Simulation summary

HSE06 run on PbSnTa4Ti2 [C2] (remark: doubtful: it includes the strain energy of another functional's geometry) finished: alloy formation enthalpy from the F4132 parent compounds Ti6SnPb and Ta6SnPb = 14.09 meV/atom
r2SCAN run on vanadium monosulfide [P-6m2], neutral H_i, simulation box of 36 atoms finished: near-Fermi-level density of states (DOS, window half-width ≈ 0.4 eV) = 0.666 states/eV per atom
PBEsol run on NaAlI4 [I-4], (100) surface, 10.7 Å film finished: surface energy σ = 0.02 J m⁻²
PBEsol run on YbSn3 [Pm-3m], (111) surface, 8.0 Å film finished: surface energy σ = 0.63 J m⁻²
r2SCAN run on CoRuSi2Zr2 [C2/m] finished: crystallographic density Dx = 7.168 g/cm3, average nearest-neighbor distance ⟨dNN⟩ = 2.475 Å, mean Co–neighbor distance (6 nearest neighbors) = 2.434 Å, mean Ru–neighbor distance (6 nearest neighbors) = 2.528 Å
r2SCAN run on RhNi [I41/amd], neutral Ni vacancy, 36-atom cell finished: avg. 1NN radial relaxation around the defect (+ outward, − inward) = -0.028 Å, displacement d_max of the most displaced host atom = 0.038 Å
r2SCANh run on AsFrNa2S4 [I-42m] finished: computed width of the largest electronic gap close to EF = 3.186 eV, computed E_LUMO − E_HOMO = 3.186 eV
LDA run on Al2Te6Zn3 [R3] finished: hole effective mass mh* harmonically averaged over directions = 0.607 m_0
SevenNet-l3i5 (machine-learned potential) run on Ni2PdSi4 [R-3m], (11-20) slab, 9.1 Å thick film finished: surface energy σ = 1.23 J m⁻²
HSE06 run on InGeTe3 [P21/m], (010) surface, 8.5 Å film (remark: doubtful: it includes the strain energy of another functional's geometry) finished: surface energy σ = 0.21 J m⁻²
PET-OMAD-S (machine-learned potential) run on IrPTe [P213] finished: formation energy from the elements = -0.52 eV/atom
LDA run on sodium gallate [I-42d], Li_Na, 1 in every 8 substituted (remark: doubtful: it includes the strain energy of another functional's geometry) finished: substitution energy = -0.27 eV
LDA run on In4Sb3Se [I-42m], neutral In-on-Se antisite, 32-atom cell, from the pure elements (remark: doubtful: it includes the strain energy of another functional's geometry) finished: energy of formation = 0.51 eV
r2SCAN run on Al2CS [P-4m2], As_C, 1 in every 8 substituted (remark: doubtful) finished: substitution energy = -0.02 eV
PET-OMat-S (machine-learned potential) run on Cr5NiS8 [P-1], (100) slab, 10.1 Å thick film (remark: not the ground state) finished: surface energy σ = 0.36 J m⁻²
r2SCAN run on Mg3HfTiMnN6 [C2] finished: volume = 10.0 Å³ per atom